Computed values

Q: What does PBEsol give for the (110) surface of AuInSb in F-43m (4.7 Å film)?
A: The specific surface energy is 0.48 J/m2.

Q: What does PET-OMat-S (machine-learned potential) give for the PbK$_2$SSe(010) surface in P2$_1$/m (d$_{slab}$ = 10.8 Å)?
A: The specific surface energy is 0.20 J/m2.

Q: What does r2SCAN give for the Cu$_4$Pt$_3$(001) surface in C2/m (d$_{slab}$ = 12.2 Å)?
A: The specific surface energy is 2.04 J/m2.

Task: estimate the PBEsol result for the Ga$_2$Zn$_2$Ag$_7$(010) surface in Imm2 (d$_{slab}$ = 17.6 Å).
Answer: specific surface energy 0.99 J/m2

Q: What does HSEsol give for the SnRhSr(100) surface in P4/nmm (d$_{slab}$ = 13.4 Å) (remark: doubtful: it includes the strain energy of another functional's geometry)?
A: The specific surface energy is 0.77 J/m2.

Q: What does PBEsol give for the AgPd$_2$V(110) surface in P4/mmm (d$_{slab}$ = 3.9 Å)?
A: The specific surface energy is 1.92 J/m2.

Task: estimate the r2SCAN result for the (010) surface of Ti3S in Cmcm (9.2 Å film).
Answer: specific surface energy 2.17 J/m2

Q: What does r2SCAN+SOC give for the ZnTl$_2$SiTe$_4$(100) surface in I-42m (d$_{slab}$ = 12.5 Å) (remark: doubtful: it includes the strain energy of another functional's geometry)?
A: The specific surface energy is 0.18 J/m2.

Task: estimate the r2SCAN+D3(BJ)-ATM result for the AlInTe$_3$(010) surface in Cc (d$_{slab}$ = 6.4 Å).
Answer: specific surface energy 0.41 J/m2

Q: What does HSE06 give for the (010) surface of Hf5Ga in Cmmm (13.1 Å film) (remark: doubtful: it includes the strain energy of another functional's geometry)?
A: The specific surface energy is 2.06 J/m2.

Q: What does r2SCAN give for the (100) surface of Mg3Pt7 in C2/m (20.8 Å film)?
A: The specific surface energy is 1.51 J/m2.

Q: What does HSE06 give for the AlCr$_4$Nb$_5$(110) surface in P4/mmm (d$_{slab}$ = 8.8 Å) (remark: doubtful: it includes the strain energy of another functional's geometry)?
A: The specific surface energy is 2.68 J/m2.